In experiments on Ti3SiC2 (P63/mmc), the work function is 5.07 eV. With DFT (r2SCAN), we obtain for a (0001) slab of alpha-Ti3SiC2 a vacuum work function of 5.07 eV.
With r2SCAN+rVV10, we obtain for AlSbO4 (space group I41md, no. 109) an electron effective mass of 0.33 m₀.
Calculations on KLa2AlSe5 (space group I4/mcm) with DFT (r2SCAN) yield a calculated density of 4.93 g/cm³, an energy above the lowest-energy combination of other phases of 49 meV per atom and a cohesive energy Ec of 4.63 eV atom⁻¹.
With DFT (r2SCAN), we obtain for a (10-13) slab of GaHfO3 (space group P-31m, no. 162) a surface energy γ of 1.02 J/m2.
With DFT (r2SCAN), we obtain for Nb9Sn4C6 (space group R-3m, no. 166) a magnetic moment per atom of 0.00 μB per atom.
Calculations on a (114) slab of scheelite-type BaMoO4 (space group I41/a, no. 88) with DFT (r2SCAN) yield a surface energy γ of 0.55 J/m2.
With r2SCAN+rVV10, we obtain for KHf12B16Bi7 (space group P3m1, no. 156) an area-averaged γ of the equilibrium crystal shape (ECS) of 0.59 J/m2, a percentage of total facet area from the dominant form in the equilibrium morphology of 76 %, a flatness of the Wulff construction of 6.56, an equilibrium crystal shape (ECS) elongation of 1, a sphericity (Wulff construction) of 0.55 and an energy of formation for a particle 5 nanometres in size of -0.642 eV atom⁻¹.
With r2SCAN+U+rVV10, we obtain for Cs2Sc2Ti3O10 (space group C2/c, no. 15) a mean atomic volume of 13.4 Å³ per atom.
Calculations on the (001) surface of Ba2LaTh2Sb3S2 (space group I4/mmm) with r2SCAN+rVV10 yield a surface energy γ of 0.44 J/m2.
With DFT (r2SCAN), we obtain for GdY2Sc2ZrO12 (space group P1, no. 1) a calculated density of 5.40 g/cm³, an energy above the lowest-energy combination of other phases of 114 meV per atom and a cohesive energy Ec of 6.52 eV atom⁻¹.
Calculations on CaInN (space group P4/nmm, no. 129) with DFT (r2SCAN) yield a formation energy from the elements of -0.69 eV atom⁻¹.
With a search for other structures (r2SCAN, from learned potentials' guesses), we obtain for Hf5Ru8In5 (space group Cmmm) an energy difference E(lowest other structure found) − E(crystal) of 6 meV per atom.
With GW (G₀W₀@HSE06), we obtain for NaLiIn2Te4 (space group R-3m, no. 166) (start: HSE06) a computed energy band gap of 0.71 eV.
Calculations on a (110) slab of NaBiSiO5 (space group P-1, no. 2) (on: anion) with DFT (r2SCAN) yield an E_ads(H) on an anion of -2.74 eV.
Calculations on a (0001) slab of TlCrReO8 (space group P-3, no. 147) with band alignment in G0W0 (on r2SCAN's bands) yield a G₀W₀ ionization energy (IE) of the lowest-energy facet of 10.14 eV and a depth of the G0W0 quasiparticle conduction band edge below the vacuum level of 6.32 eV.
With derived from HSE06, and from the study of doping limits (r2SCAN, against HSE06's band edges), we obtain for Li2Mg3SnP4 (space group I-42m, no. 121) a width of the Fermi-level window between the doping limits of 0.53 eV.
Calculations on Hf7SnO16 (space group P1) with DFT (r2SCAN) yield an incompressibility of 218 GPa.
With the study of a defect (r2SCAN+rVV10, against HSE06's band edges, with one trapped carrier's self-interaction removed), we obtain for sulfur-site chlorine (Cl_S) in Ag12Ti5SnS18 (space group C2221, no. 20) a defect formation energy for a midgap Fermi level, minimized over the allowed atomic chemical potentials of 0.29 eV.
With rev-vdW-DF2, we obtain for HgC8F15 (space group P-1, no. 2) a magnetic moment per atom of 0.00 μB per atom.
Calculations on TaPd2 (space group I4/mmm, no. 139) with r2SCAN, harmonic yield a r2SCAN wavenumber of the lowest Γ-point optical phonon (negative when imaginary) of 127 cm-1, a highest optical phonon frequency at the Gamma point calculated with r2SCAN without LO/TO splitting of 219 cm-1, an ω_min at cell-doubling q-points (r2SCAN, negative if imaginary) of 17 cm-1, a r2SCAN imaginary soft-mode frequency (most negative value, 0 if none) of 0 cm-1, an ω_max (r2SCAN) of 228 cm-1 and a phonon DOS centroid (r2SCAN) of 133 cm-1.
Calculations on LaNi4Si (space group Cmmm, no. 65) with DFT (r2SCAN) yield a rigidity modulus of 58 GPa and a Young's modulus of 154 GPa.
With hybrid DFT (HSE06), we obtain for BaTe3O9 (space group P21/m, no. 11) a formation energy from the elements of -1.28 eV atom⁻¹.
Calculations on Magnéli phase Ti6O11 (space group P-1, no. 2) with r2SCAN+U yield a relative mass loss Δm/m0 for the first O2 release step of 3.5 %.
Calculations on K8Tl3Ta2O6F9 (space group I4mm, no. 107) with DD-RSH-CAM with spin-orbit coupling yield an offset of the lowest direct gap above the band gap calculated with DD-RSH-CAM of 0.74 eV.
Calculations on SnGe2Si (space group Cmcm) with hybrid DFT (HSE06) yield a computed minimum direct band gap of 0.31 eV and a computed fundamental gap including spin–orbit effects of 0.22 eV.
With r2SCAN+rVV10, we obtain for Sr3Sn2Se5 (space group C2/m, no. 12) a formation energy from the elements of -1.58 eV atom⁻¹.
With DFT (r2SCAN), we obtain for V5B2HSe (space group I4/mcm, no. 140) (face: (0 0 1)) a {001} Wulff area fraction of 31 %.
Calculations on TiRe (space group Pm-3m) with DFT (PBEsol) yield a magnetic moment per atom of 0.00 μB per atom.
Calculations on KCu2NbS4 (space group Ama2, no. 40) with DFT (r2SCAN) yield a mean atomic volume of 23.6 Å³ per atom.
Calculations on the (0001) surface of Ba3V2O8 (space group R-3m) with DFT (r2SCAN) yield a surface energy γ of 0.56 J/m2.
Calculations on DyAgS2 (space group R-3m) with hybrid DFT (HSE06) yield a formation energy from the elements of -1.51 eV atom⁻¹.
With DFT (r2SCAN), we obtain for InSiO2(AsO4) (space group C2, no. 5) a mean atomic volume of 13.1 Å³ per atom.